Calculated properties

| Formula | System | Method | Remark | Result |
|---|---|---|---|---|
| a free-standing (011) film of 10 cation layers cut from monoclinic (P21/c) ZrO2 | bare | one-shot HSE06 on r2SCAN+rVV10 orbitals and geometries | not checked against measurements; the k-mesh can miss a band edge | mean electron affinity χ of the two faces, referenced to the bulk conduction band minimum 1.70 eV |
| freestanding (001)-oriented tetragonal Hf0.5Zr0.5O2 (P42/nmc) thin film with a thickness of 6 cation layers | indexed on a 3.6 × 3.6 × 5.2 Å cell, Hf and Zr in alternate planes, at -1.5% biaxial strain, bare | one-shot HSE06 on r2SCAN+rVV10 orbitals and geometries | not checked against measurements; the k-mesh can miss a band edge | mean electron affinity χ of the two faces, referenced to the bulk conduction band minimum 2.81 eV |
| a free-standing (001) film of 10 cation layers cut from rutile (P42/mnm) TiO2 | 2×2 cell, with 2 NH3 taken up on each face per 84 Å² cell | r2SCAN+rVV10 | not checked against measurements; sensitive to the arrangement of H; the k-mesh can miss a band edge | mean electron affinity χ of the two faces, referenced to the bulk conduction band minimum 3.15 eV |
| a free-standing (-101) film of 12 cation layers cut from monoclinic (P21/c) HfO2 | bare | r2SCAN+rVV10 | not checked against measurements; the k-mesh can miss a band edge | mean electron affinity χ of the two faces, referenced to the bulk conduction band minimum 2.44 eV |
| (100)-cut slab of B1-GaN (Fm-3m) with 9 cationic layers and vacuum on both sides | bare | r2SCAN+rVV10 | not checked against measurements; the k-mesh can miss a band edge | mean electron affinity χ of the two faces, referenced to the bulk conduction band minimum 3.77 eV |
| a free-standing (100) film of 6 cation layers cut from cubic (fluorite, Fm-3m) CeO2 | bare | one-shot HSE06 on r2SCAN+rVV10 orbitals and geometries | not checked against measurements; one-shot gaps come out too wide in this compound; the k-mesh can miss a band edge | mean electron affinity χ of the two faces, referenced to the bulk conduction band minimum 3.67 eV |
| a free-standing (100) film of 6 cation layers cut from α-PbO2-type (Pbcn) SnO2 | indexed on a 4.7 × 5.7 × 5.2 Å cell, with 2 HF taken up on each face per 30 Å² cell | one-shot HSE06 on r2SCAN+rVV10 orbitals and geometries | not checked against measurements; sensitive to the arrangement of H; a one-shot gap may be too wide; the k-mesh can miss a band edge | EA (average of both surfaces) 5.90 eV; calculated electronic band gap (counting any surface states) 3.62 eV |